Simulation summary

MoO(NH2)⁻(g) → Mo(NH2)(g) + O⁻(g) by ωB97M-V//ωB97X-D3(BJ) (remark: not checked against measurements; a structure keeps a stray imaginary mode) => dissociation energy at 0 K 5.89 eV
the gas-phase dissociation WHF2⁻ → WHF + F⁻ by ωB97M-V//ωB97X-D3(BJ) (remark: not checked against measurements; a ground state's spin is unsure) => dissociation energy at 0 K 3.75 eV
gas-phase dissociation BMeI2⁺ (rearranged) → BMeI⁺ + I by ωB97M-V//ωB97X-D3(BJ) (remark: not checked against measurements) => dissociation energy at 0 K 0.81 eV
SiOBr⁻ formation by gas-phase elimination of atomic Cl from SiOClBr⁻ by ωB97M-V//ωB97X-D3(BJ) (remark: not checked against measurements) => dissociation energy at 0 K 2.80 eV